Simulation summary

SCAN predicts that the (100) face of SnSiO$_4$ in P$\bar{4}$2$_1$m, #113 (9.1 Å thick film) (remark: doubtful: it includes the strain energy of another functional's geometry) has a surface energy per unit area of 1.14 J/m^2.
PET-OMat-S (machine-learned potential) predicts that the (10$\bar{1}$0) face of Al$_5$GaN$_6$ in P31m, #157 (9.4 Å thick film) has a surface energy per unit area of 2.25 J/m^2.
DFT (PBE) gives the (110) face of rocksalt TiN in Fm$\bar{3}$m, #225 (6.0 Å thick film) a surface energy per unit area of 2.69 J/m^2.
DFT (PBEsol) predicts that the (010) face of CuGaSSe in Cc, #9 (11.5 Å thick film) has a surface energy per unit area of 0.47 J/m^2.
DFT (PBEsol) predicts that the (101) face of Ce$_2$BiO$_2$ in I4/mmm, #139 (7.6 Å thick film) has a surface energy per unit area of 0.97 J/m^2.
PET-OMat-S (machine-learned potential) gives the (010) surface of Ge2BiSbTe5 in Cm (9.3 Å film) a surface energy per unit area of 0.14 J/m^2.
SevenNet-l3i5 (machine-learned potential) gives the (11$\bar{2}$0) face of NiCdZnSn in P3m1, #156 (8.4 Å thick film) a surface energy per unit area of 0.69 J/m^2.
SevenNet-l3i5 (machine-learned potential) predicts that the (111) face of CaF2-type PtAl$_2$ (10.2 Å thick film) has a surface energy per unit area of 0.99 J/m^2.
PW91 predicts that the (010) surface of monoclinic HfO2 in P21/c (10.4 Å film) (remark: doubtful: it includes the strain energy of another functional's geometry) has a surface energy per unit area of 2.46 J/m^2.
PET-MAD-S 1.6 (machine-learned potential) predicts that the (110) face of RuAl$_2$ in I4/mmm, #139 (17.8 Å thick film) has a surface energy per unit area of 1.85 J/m^2.
DFT (PBEsol) gives the (001) face of Ni in Fm$\bar{3}$m, #225 (5.2 Å thick film) a surface energy per unit area of 2.68 J/m^2. In the lab, Ni (Fm-3m) shows a mean surface energy of 2.28 J/m² (crystal-vapor).
DFT (PBE) gives the (100) face of tetragonal WSi$_2$ in I4/mmm, #139 (8.1 Å thick film) a surface energy per unit area of 2.66 J/m^2.
SevenNet-l3i5 (machine-learned potential) gives the (10$\bar{1}$0) face of Hf$_2$ZrCN$_2$ in P$\bar{3}$m1, #164 (11.2 Å thick film) a surface energy per unit area of 2.57 J/m^2.
PET-OMat-S (machine-learned potential) predicts that the (11$\bar{2}$0) face of Ba$_2$N in R$\bar{3}$m, #166 (3.9 Å thick film) has a surface energy per unit area of 0.11 J/m^2.
MACE-MPA-0 (machine-learned potential) predicts that the (010) face of NiZnS$_4$ in P2$_1$/c, #14 (5.7 Å thick film) has a surface energy per unit area of 0.22 J/m^2.
PW91 predicts that the (111) surface of Rh in Fm-3m (4.4 Å film) has a surface energy per unit area of 1.97 J/m^2.